Computed values

formula, case, theory, remark, aluminum 2p3/2 ionisation energy referred to the adsorbate-free surface's vacuum level after calibration against a single measured line [eV]
clean α-Al2O3(0001) slab, "surface Al atom (bonded to 3 O, and to F of the adsorbate; 0.2 Å above the adsorbate-free surface's top heavy atom) beside reacted SiMe3F (split into C2H6FSi (on Al and O) and CH3 (on Al)), adsorbed at a surface density of 0.73 × 10¹⁴ per cm²", PBEsol ΔSCF on r2SCAN+rVV10 geometries, "its lab check passed, but had no case like this; its calibration, in a metal, may not carry over; other products may be lower", 78.83